adsorbate-free Ir(111), C atom (in C2H6N; bonded to 3 H and N; one of 2 alike) of the adsorbed product of the step Hf(NMe2)4 → Hf(NMe2)3* + NMe2*, coverage 0.98 × 10¹⁴ cm⁻²
functional: r²SCAN on r²SCAN+rVV10 geometries
remark: the product may have lower forms
ground-state Bader charge of C: 0.34 e
Q_Bader of C (final state, incl. core-hole charge): -0.77 e
number of electrons gained by the adsorbate on core-hole formation from Bader analysis, which overestimates the charge transfer: 0.63
full span of initial-state C 1s XPS shifts within the set of like atoms (highest − lowest): 0.10 eV

amorphous Si3N4 with 4.3 NH2 and 4.3 NH per nm², reaction [C2H3O2]* + Ru(acac)3 → acac* + [C2H3O2]Ru(acac)2 (Ru(acac)3 = tris(acetylacetonato)ruthenium) at a full inhibitor layer of acetic acid (bound by AcOH + NH2* → C2H3O2* + NH3; 4.3 per nm²), 1.16 nm² cell
functional: HSE06-D3(BJ)//r²SCAN+rVV10
remark: not checked against measurements; from a constrained structure, not a true saddle; its edge-sharing tetrahedra may be unusually reactive; one patch of a glass that a learned potential made; the slab has a lower form
apparent activation energy relative to the separated reactants: 3.50 eV

a-InGaZnO₄ model prepared by cooling at 270 K/ps, O atom (bonded to 2 Ga and 1 Zn; 3.00 Å from the defect) at an O vacancy (charge +2; the missing O was bonded to 1 In, 1 Ga and 1 Zn; nearest metals Zn at 2.1 Å, In at 2.5 Å, Ga at 3.0 Å, Ga at 3.1 Å and Ga at 3.5 Å)
functional: r2SCAN meta-GGA
remark: such values missed their lab check; a learned potential made the glass; the sign means little, as η is near 1
¹⁷O quadrupolar coupling constant C_Q: 4.78 MHz
EFG tensor asymmetry: 0.95

C (space group Fd3̄m), chlorine substitutional, charge -2, spin 1/2, about Cs symmetry, nucleus: C with 3 C at 1.48 to 1.49 Å and 1 Cl at 2.06 Å, with the most spin
functional: PBEsol on HSE06 geometries
A_iso(¹³C): 121 MHz
¹³C anisotropic hyperfine parameter b (A∥ = a + 2b): 50.3 MHz
Voronoi spin population of the atom: 0.419 electrons

Mo(NH₂)(CO)₃/β-Mo₂N(001) (mixed Mo/N termination)
functional: rev-vdW-DF2
remark: this method missed its lab check
reaction energy of formation from solid molybdenum and the gases CH₄, H₂O, NH₃ and H₂: 2.63 eV

TiN(111) with θ(O) = 1 at the next N sites and θ(H) = 1/3 on top of the O, reaction OH* + AcOH → OAc* + H2O (AcOH = acetic acid), 0.93 nm² supercell, gas pressure 10 Pa
functional: transition-state theory on rev-vdW-DF2//r²SCAN+rVV10
remark: this method missed its lab check on sticking probabilities; a lower path may exist; the saddle may be that of another motion
Arrhenius activation energy of the reaction from the adsorbed state at 250 °C: 2.58 eV
log10 k_fwd (k_fwd in s⁻¹, adsorbed reactant) at 250 °C: -12.6
log10 of the back-reaction rate constant in s⁻¹ at 250 °C: -10.1
base-10 logarithm of the reactive sticking coefficient, 250 °C: -22.0

Si (space group Fd3̄m), Bi dopant on the Si lattice site at the Shockley partial with 30° between its line and Burgers vector, Burgers vector 1/6⟨112⟩, line along ⟨110⟩, glide plane (111), core structure: glide set, with its core atoms paired along the line, one defect per 15.4 Å of line
functional: HSE06 on r²SCAN geometries
remark: the same calculation in r2SCAN missed its lab check
binding energy to the dislocation (positive = attractive) at a Fermi level 0.16 eV above the VBM: 0.32 eV
binding energy to the dislocation (positive = attractive) at a Fermi level 1.11 eV above the VBM: 0.48 eV

O-site N in amorphous In-Ga mixed oxide ([In]:[Ga] = 1:1), at an O site with original bond lengths of 1.90 and 1.92 Å (Ga–O) and 2.24 Å (In–O), E_F at the CBM, relative to ½N₂ and ½O₂
functional: HISS
remark: a learned potential made the glass; not checked against measurements, and a related check on crystals missed; a single hole may be bound too weakly; one site in one model; may include the glass's own relaxation
energy required to form the defect in charge state 0: 4.38 eV

a-In–Ga–Zn–O with cation ratio In:Ga:Zn = 10:1:1, O atom (bonded to 2 In and 1 Ga at 1.81 to 2.13 Å), defect-free, melt-quenched sample 1
functional: r²SCAN with semicore states
remark: such values missed their lab check; a learned potential made the glass
¹⁷O quadrupolar coupling constant C_Q: 4.74 MHz

aluminum- and titanium-doped Pca2_1 HfO₂ with the two dopants on 12.5% and 6.25% of the cation sites respectively and 3.12% of the O sites vacant for charge compensation, unstressed, one Hf₂₆Al₄Ti₂O₆₂ SQS, uniform polarization inversion, SA-type oxygen displacement across the cation planes, Pbcm structure on the path
functional: GGA-PBEsol
remark: not checked against measurements; the polar phase is strongly distorted
ferroelectric switching energy barrier: 162.8 meV per formula unit
E_reversed − E_initial (dopants fixed in place): 34.1 meV per formula unit
P_s along c (ΔP/2): 83.4 μC cm⁻²

gas-phase complex formed between CH₃C(O)OH and cyclic OSiH₂OSiH₂OSiH₂ before they react to yield CH₃C(O)OSiH₂OSiH₂OSiH₂OH, singlet; second reactant: a molecular model of a siloxane ring of three Si; surface modeled: silica
functional: r²SCAN-D4//ωB97X-D3(BJ)
remark: not checked against measurements
ΔH_298 with respect to the isolated reactants: -29.8 kJ/mol

product complex of the vapor-phase ligand redistribution TaI₅ + Al(C₂H₅)₃ → Ta(C₂H₅)I₄ + Al(C₂H₅)₂I, 2S+1 = 1
functional: ωB97X-D3(BJ)
Ta–I distance (bond broken in the reaction): 2.88 angstrom
Mayer bond order for the tantalum–iodine bond that undergoes cleavage in the reaction: 0.72
Al–C distance (bond broken in the reaction): 3.64 angstrom
Mayer bond order for the aluminum–carbon bond that undergoes cleavage in the reaction: 0.00
tantalum–carbon distance for the bond that the reaction forms: 2.19 angstrom
tantalum-carbon bond order from Mayer analysis for the bond that the reaction forms: 1.07

gaseous InMeCl, name: chloro(methyl)indium
functional: binary-encounter-Bethe (BEB) theory on Hartree-Fock orbitals with an ωB97M-V threshold
remark: not checked against measurements
total electron-impact ionization cross section Q_ion(50 eV): 9.99 Å²
total electron-impact ionization cross section Q_ion(70 eV): 10.4 Å²
total electron-impact ionization cross section Q_ion(100 eV): 10.0 Å²
total electron-impact ionization cross section Q_ion(200 eV): 7.99 Å²
total electron-impact ionization cross section Q_ion(500 eV): 4.77 Å²
total electron-impact ionization cross section Q_ion(1000 eV): 2.93 Å²

α-Al₂O₃ (space group R3̄c), complex of a silicon atom occupying an aluminum lattice site and interstitial oxygen, most stable geometry for each charge state
functional: r2SCAN meta-GGA
remark: not checked against measurements
relaxation volume in charge state -3 with the Fermi level at the valence band maximum: 21.3 Å^3
V_rel (q = -3, E_F = CBM): -2.6 Å^3
linear strain dependence of the formation energy under in-plane biaxial tension on (001), defect charge -3, Fermi level pinned at the valence band edge: -945 meV/%
dE_f/dε for uniaxial stress ∥ [100] (ε > 0 in tension, q = -3, E_F = E_VBM, min. over orientations): -339 meV/%
max. dE_f/dε over orientations (uniaxial stress ∥ [100], tensile ε > 0, q = -3, E_F = E_VBM): -326 meV/%

amorphous In-Ga-Zn oxide (In:Ga:Zn = 5:1:6), Zn atom (neighbours O at 1.97, 2.00 and 2.07 Å; nearest metal Zn at 2.86 Å; 1.85 Å from the defect) at an O vacancy (charge +1; the missing O was bonded to 4 Zn; nearest metals Zn at 1.8 Å, Zn at 1.8 Å, Zn at 1.9 Å, Zn at 2.1 Å and Ga at 3.4 Å)
functional: LAK on r²SCAN geometries
remark: not checked against measurements; a learned potential made the glass; it may ionize in a larger cell; the isotropic part lacks core polarization; this form is never the stable one in HSE06
zinc-67 isotropic hyperfine constant: 80.0 MHz
principal value of A(⁶⁷Zn) with the smallest magnitude: 73.0 MHz
principal value of A(⁶⁷Zn) with the second-largest magnitude: 76.0 MHz
largest-magnitude principal component of the zinc-67 hyperfine interaction: 90.0 MHz

gas-phase reaction GeHI3 → GeHI2 + I
functional: PBE0-D3(BJ)
enthalpy of bond dissociation at 298 K: 240.1 kJ/mol
entropy of reaction, ΔS_rxn (T = 298 K, P = 1 bar): 147 J/(mol K)

metal-ferroelectric-metal stack of (001)-oriented P4mm PbTiO₃ and Rh(001) electrodes at zero bias, 17 cation planes thick, ending in PbO, fcc Rh strained to fit the film, abrupt single-domain model, planes counted from the interface that the polarization points away from
functional: r²SCAN+rVV10
remark: not checked against measurements
g(E_F) for cation layer 7: 1.6e-05 per eV per cation
g(E_F) for cation layer 8: 2.7e-06 per eV per cation
g(E_F) for cation layer 9: 1.5e-06 per eV per cation
g(E_F) for cation layer 10: 2.7e-06 per eV per cation
g(E_F) for cation layer 11: 3.2e-06 per eV per cation
g(E_F) for cation layer 12: 5.4e-05 per eV per cation

α-cristobalite SiO2(101) with 4.9 single silanols per nm², reaction O-H* + Si2Cl6 → O-Si(SiCl3)Cl2* + HCl (first ligand exchange; SiCl3 = trichlorosilyl), 1.63 nm² cell
functional: RPBE//r²SCAN+rVV10
remark: not checked against measurements
pre-reaction adsorption energy, negative when bound: 0.51 eV
E(separated products) − E(separated reactants): 0.16 eV
energy of the adsorbed products relative to the separated reactants, before desorption: 0.49 eV
energy of desorption of the gaseous product: -0.32 eV

third transition state in the aqueous cleavage of the Ga-O bond of Ga(OH)2(H2O)-OGa(OH)2(H2O) (a cluster model of Ga2O3) by NH2OH (by its O), 3 further explicit waters, etchant at 1 mol/L, a path on which the metal first binds the new group; at this point: Ga-O breaks
functional: ωB97M-V/SMD//B3LYP-D4
Wiberg index of the scissile Ga–O bond to the leaving group: 0.11
intrinsic atomic orbital (IAO) charge on the Ga center: 1.34 e
net atomic charge of the leaving O from IAO population analysis: -0.86 e

ZrO₂ (polar orthorhombic, No. 29) doped with Sr and Mo on 3.12% and 3.12% of the cation sites respectively, no applied stress, one SQS realization with cell contents Zr₃₀SrMoO₆₄
functional: GGA-PBEsol
remark: not checked against measurements
average ion-clamped dielectric constant ε_∞: 5.61

gas-phase reaction Te(OEt)2 → Te(OEt) + OEt
functional: PBE0-D3(BJ)
Te-O bond length to the leaving ligand in the reactant: 1.944 angstrom
overall Wiberg-Mayer bond order between the leaving ligand and the rest of the complex: 0.82
relaxed bond force constant k_relaxed for the bond that dissociates: 321 N/m
Q_Bader(L), L = leaving ligand, reactant geometry: -0.56 e
bond snapping energy (electronic, unrelaxed fragments): 254 kJ/mol

α-AlF3(01-12) with one added AlF3 unit, reaction Al* + 3 F* + 3 HCOOH(g) → Al(HCOO)3(g) + 3 HF(g) at the added Al atom (originally bonded to 5 F), 1.92 nm² cell
functional: rev-vdW-DF2//r²SCAN+rVV10
remark: r2SCAN+rVV10 missed its lab check on which materials etch
energy change of the overall reaction per etched atom: 2.87 eV

5-layer stack of BN in Ab Bc Ab Ca Ab stacking, stacking listed bottom to top, anions in uppercase
functional: optB86b-vdW
remark: not checked against measurements
valence band edge referenced to the upper vacuum level: -5.916 eV
vacuum-aligned CBM (top-side vacuum reference): -1.723 eV

Mo_5 supported on bare W₂N(001) with the tetragonal β-Mo₂N structure, unreacted adsorbed state
functional: r²SCAN+rVV10
remark: this method missed its lab check; rests on an intact structure that is metastable against reacting with the surface; the slab's magnetism may be an artefact; the surface is metastable, as it has a lower form
energy of the heaped or upright form less the flat-lying form: 0.31 eV